crystal	symmetry	system	theory	remark	result
amorphous In-Zn oxide (In:Zn = 1:5)	-	O atom (bonded to 4 Zn; 3.66 Å from the defect) at an O vacancy (charge 0; the missing O was bonded to 1 In and 3 Zn; nearest metals Zn at 1.7 Å, Zn at 1.9 Å, Zn at 2.0 Å, In at 2.6 Å and Zn at 3.1 Å)	HSE06 on r²SCAN geometries	such values missed their lab check; a learned potential made the glass; it may ionize in a larger cell; the sign means little, as η is near 1	quadrupole coupling C_Q of ¹⁷O 2.82 MHz
monoclinic As2Se3	No. 12	substitutional Rh impurity at the As site, at the 4i position with 6 Se nearest neighbours at 2.68 Å on average	r²SCAN+rVV10	-	distance from the Rh atom to its nearest neighbour, Se (charge 0) 2.48 Å; displacement of the Rh atom from the lattice site (charge 0) 0.19 Å
4H-SiC	P63mc	Sc on Si's site next to interstitial C, in its lowest form at each charge	DD-r²SCAN	not checked against measurements	lowest principal value of the elastic dipole (positive if it expands the crystal) (charge +1, Fermi level at the valence band top) 5.6 eV; middle principal value of the elastic dipole (positive if it expands the crystal) (charge +1, Fermi level at the valence band top) 33.7 eV; highest principal value of the elastic dipole (positive if it expands the crystal) (charge +1, Fermi level at the valence band top) 46.5 eV
reaction Ti(N(CH3)2)2* → Ti(CH3NCH2)(N(CH3)2)* + H* on Si/Ti-terminated Ti5Si3(0001)	-	-	RPBE//rev-vdW-DF2	this method puts whole depositions too far uphill; the program warned about an electronic state	reaction energy (each species adsorbed separately) -1.53 eV
amorphous GeS2	-	one CH4 molecule	PBE0-D3(BJ) on r²SCAN+rVV10 geometries	not checked against measurements; a learned potential made the glass	solution energy at the lowest site (from the free gas, negative if bound, median over 5 cells) -0.32 eV
HfZrO4	Pc	F on O's site next to Y on Zr's site, polar orthorhombic phase, Hf and Zr in alternate (001) planes, charge +1, spin 1/2, on the O site with 1 Hf and 2 Zr at a mean 2.11 Å, about C1 symmetry, nucleus: F with 1 Hf at 2.17 Å, 1 Y at 2.20 Å, 1 Zr at 2.27 Å and 1 O at 2.41 Å, part of the defect, 3.18 Å from the atom with the most spin	DD-PBE0 on HSE06 geometries	a lower, rearranged state exists	isotropic ¹⁹F hyperfine coupling a -0.62 MHz; axial ¹⁹F hyperfine coupling b (A∥ = a + 2b) 1.46 MHz; net spin on the atom (in its Voronoi cell) -0.001 electrons
Al(CH3)3(ads) → Al(CH3)2(ads) + CH3(ads) on Al3Ti(110) (Al termination, Br precoverage 8.6 nm⁻²)	-	in-plane cell area 1.4 nm²	RPBE//rev-vdW-DF2	the layer has a lower arrangement that the search missed; the surface itself rearranges; counts from the reactant's rearranged layer; the top may be too high, as its layer is in a higher form than the reactant's; may include a further rebuilding of the surface; any barrier to entering the layer is left out	energy of the transition state relative to the gas-phase reactant 1.35 eV
V at the coincidence interface of Mo(110) with bcc Ta(110)	-	one solute atom per 0.63 nm², matched at 9:8 surface cells, rotated by 19.5°, Ta strained by 1.1% and 1.1%	r2SCAN	this method missed its lab check; an idealized interface, with no sites tried inside the Ta; an atom of the conductor has entered the other material	Rice-Wang change in the work of separation per solute atom (negative if embrittling) (solute on the Mo fracture surface) -0.05 eV; change in the work of separation per area (solute on the Mo fracture surface) -0.01 J/m²
Pd segregated to the coincidence interface between Cu(111) and Al-terminated wurtzite AlN(0001)	-	one impurity atom per 0.72 nm², near-coincidence match of 13:9 surface cells, in-plane rotation 13.9°, misfit accommodated by straining AlN -2.2% and -2.2%	PBEsol	the same calculation in r2SCAN missed its lab check; an idealized interface, with no sites tried inside the AlN; the conductor would break within itself first	Rice-Wang change in the work of separation per solute atom (negative if embrittling) (solute on the Cu fracture surface) 0.25 eV
interstitial O in a-InGaZnO4 cooled at a rate of 3 K ps⁻¹	-	at a site where it rests at charge 0 as a peroxide ion, with O bonded to In at 2.19 Å, In at 2.22 Å, Zn at 2.26 Å, and O bonded to Ga at 2.10 Å, Zn at 2.11 Å	HISS	a learned potential made the glass; not checked against measurements, and a related check on crystals missed; a single hole may be bound too weakly; one site in one model	transition level below conduction band (0/-1) 1.48 eV
Co on a Si site at the Σ5 (210)[001] symmetric tilt grain boundary of CaF2-type NiSi2	-	1.30 nm² per solute atom	r2SCAN	not checked against measurements	segregation energy from a substitutional site in bulk NiSi2 (negative if bound) (most stable site) -0.45 eV
gas-phase ligand-exchange reaction HfH3F + AlH3 → HfH4 + AlH2F	-	-	collision-limit rate theory on CCSD(T)//ωB97X-D3(BJ)	not checked against measurements; no saddle was found, and the real rate may be far lower; the pair may be trapped as a complex	log10 of an upper bound on the rate constant in cm³ molecule⁻¹ s⁻¹ (100 °C, high-pressure limit) -18.7; log10 of an upper bound on the rate constant in cm³ molecule⁻¹ s⁻¹ (200 °C, high-pressure limit) -16.7; log10 of an upper bound on the rate constant in cm³ molecule⁻¹ s⁻¹ (300 °C, high-pressure limit) -15.4; log10 of an upper bound on the rate constant in cm³ molecule⁻¹ s⁻¹ (400 °C, high-pressure limit) -14.5